First-principles data

Pd12ZnAl3 (P4/mmm) by PET-OMat-S (machine-learned potential) => bulk modulus 155 GPa